{"formula": "rhombohedral Pb3Li8", "sg": "R-3m", "case": "r2SCAN-optimized geometry", "xc": "PBEsol + Boltzmann transport with a constant mean free path", "remark": "the same calculation in r2SCAN missed its lab check; so anisotropic that a polycrystal's value can lie far from the mean", "ordinary Hall coefficient for B ∥ a and ω_cτ ≪ 1 at 295 K (R_H < 0 for electrons) [×10⁻¹⁰ m³/C]": 0.548, "initial slope dρ_H/dB of the ordinary Hall resistivity at 295 K for B ∥ c (negative if electron-like) [×10⁻¹⁰ m³/C]": 5.27, "direction-averaged ordinary low-field Hall coefficient R_H at 295 K (negative for electrons) [×10⁻¹⁰ m³/C]": 2.12}
{"formula": "AlN(0001), with NH2 on three in four of the top Al atoms and NH3 on the rest", "case": "reaction N-H* + Hf(NMe2)4 → N-Hf(NMe2)3* + HNMe2 (Hf(NMe2)4 = tetrakis(dimethylamido)hafnium), 1.00 nm² cell", "xc": "ωB97M-V//r2SCAN+rVV10", "remark": "r2SCAN+rVV10 missed its lab check on barriers; crowded by its periodic images; the polar slab has an unscreened field", "activation energy from the adsorbed state [eV]": 0.71, "E_TS relative to the separated reactants [eV]": -0.19}
{"formula": "Ca + Xe system (two neutral atoms in free space)", "case": "lowest potential curve found, separated-atom asymptote set to zero", "xc": "scalar-relativistic r2SCAN", "remark": "not checked against measurements", "interaction energy at a separation of 2 Å [eV]": 7.601, "interaction energy at a separation of 2.2 Å [eV]": 4.067, "interaction energy at a separation of 2.4 Å [eV]": 2.212, "interaction energy at a separation of 2.6 Å [eV]": 1.247, "interaction energy at a separation of 2.8 Å [eV]": 0.741, "interaction energy at a separation of 3 Å [eV]": 0.466}
{"formula": "an O vacancy near the interface of SiO2 on Si(001) (model 3)", "case": "0.3 Å into the Si from interface 1, at a site bonded to 2 Si", "xc": "HSE", "remark": "one site in one model; shallow levels aren't counted", "stable charge q for E_V ≤ E_F ≤ E_C of Si [e]": 0.00}
{"formula": "BH/Ru(10-11)", "case": "cell cross-section 0.93 nm^2", "xc": "r2SCAN+rVV10//rev-vdW-DF2", "remark": "lies above a mixture of thinner and denser layers in rev-vdW-DF2", "mean energy of formation per adsorbate from BH3(g) and H2(g) at 19.4 per nm² [eV]": -1.88}
{"formula": "Ga + Hg system (two neutral atoms in free space)", "case": "lowest-energy electronic solution found, head-on encounter, energy as E_CM", "xc": "scalar-relativistic r2SCAN", "remark": "not checked against measurements", "closest-approach distance at 1 eV [angstrom]": 2.098, "closest-approach distance at 3 eV [angstrom]": 1.919, "closest-approach distance at 10 eV [angstrom]": 1.673, "closest-approach distance at 30 eV [angstrom]": 1.429, "closest-approach distance at 100 eV [angstrom]": 1.159, "closest-approach distance at 300 eV [angstrom]": 0.918}
{"formula": "interstitial H in amorphous Ga-Zn oxide (Ga:Zn = 1:1)", "case": "162-atom sample no. 5", "xc": "HISS", "remark": "a learned potential made the glass; not checked against measurements", "thermodynamic transition level (+1/-1) below E_C (most favorable site per charge state, only hydride configurations at q = -1) [eV]": 0.14, "trap depth below E_C of the (+1/-1) level, with the energetically preferred site taken for each charge [eV]": 0.25}
{"formula": "amorphous oxide with a metal composition of In:Ga:Zn = 4:2:3", "case": "Zn atom (bonded to 3 O; to 4 O without the defect; 3.98 Å from the defect) at interstitial H (charge -1; as H on metal; nearest metals Ga at 1.8 Å, In at 1.8 Å, Zn at 2.5 Å, In at 2.8 Å and Ga at 2.8 Å)", "xc": "HSE06 on r2SCAN geometries", "remark": "such values missed their lab check; a learned potential made the glass; usually not the lowest form at this charge", "⁶⁷Zn C_Q [MHz]": 46.3}
{"formula": "hydroxylated α-Al2O3(0001) slab carrying 15.3 bridging OH groups per square nanometer of surface", "case": "O atom (in C4H10AlO; bonded to C and Al; accepting an H bond from O) of the adsorbed product of the step O-H* + AlMe2(OiPr) → O-AlMe(OiPr)* + CH4, θ = 0.73 nm⁻²", "xc": "HSE06 ΔSCF on r2SCAN+rVV10 geometries", "remark": "its lab check passed, but had no case like this; the product may have lower forms", "O 1s XPS binding energy referred to the vacuum level of the surface before adsorption and calibrated to a single measured peak [eV]": 534.80, "O 1s core-level shift with respect to the substrate line [eV]": 0.65}
{"formula": "the reaction SiCH3* → CH3* + Si* on Mo(110) precovered with 12.5 C per nm²", "case": "1.12 nm² cell", "xc": "optB88-vdW//rev-vdW-DF2", "remark": "the same calculation in rev-vdW-DF2 missed its lab check on clean surfaces' barriers; the layer has a lower arrangement that the search missed; the barrier may be too high, as the path starts above the reactants' lowest state; the surface itself rearranges; counts from the reactant's rearranged layer; the top may be too high, as its layer is in a higher form than the reactant's; may include a further rebuilding of the surface; the barrier may be too low, as DFT didn't follow the whole path", "TS energy shift, covered minus clean surface, gas-referenced [eV]": 0.27}
{"formula": "hydrogen-covered silicon (111) surface", "case": "reaction SiH4(g) + H* → SiH3* + H2(g) (exchange with a surface group; the molecule's Si atom gives one of its own H atoms to the leaving group, and takes the surface's) at a surface Si atom, periodic surface cell, 1.15 nm²", "xc": "ωB97M-V//r2SCAN+rVV10", "remark": "not checked against measurements", "binding energy before reaction (negative if bound) [eV]": -0.17, "energy of reaction between isolated reactants and isolated products [eV]": -0.12, "ΔE_rxn from the separated reactants to the adsorbed products, prior to desorption [eV]": -0.16, "ΔE_des of the gaseous product [eV]": 0.04}
{"formula": "orthorhombic MoN (molybdenum mononitride)", "sg": "Pnma", "case": "Co diffusion via vacancies, replacing molybdenum, paired with a molybdenum vacancy, axes b < c < a, rich limits from the pure elements or spontaneous vacancy formation, competing compounds not considered", "xc": "optB86b-vdW on r2SCAN geometries", "remark": "the same calculation in r2SCAN missed its lab check; the perfect host can distort, which makes this less sure; diffusion in real samples may be far faster", "Q with thermal equilibrium vacancies (Mo-rich limit) [eV]": 3.34, "Q with thermal equilibrium vacancies (N-rich limit) [eV]": 2.27}